Simulation summary

We ran DFT (r2SCAN) on IrCa$_3$Sr$_6$ in No. 63 and found that its Ir 5d electron count per atom (filled states) is 9.0 and its occupied Ir 5d band center relative to the Fermi level is -1.83 eV.
When NiAg$_5$Cl$_{12}$ in No. 12 is calculated with r2SCAN+U+rVV10, the Ag 4d electron count per atom (filled states) is 9.5, the silver 4d band centre (filled states only, valence band top at zero) is -3.25 eV, the Ni 3d electron count per atom (filled states) is 8.3, the nickel 3d band centre (filled states only, valence band top at zero) is -3.54 eV, the Cl 3p electron count per atom (filled states) is 5.4 and the chlorine 3p band centre (filled states only, valence band top at zero) is -2.57 eV.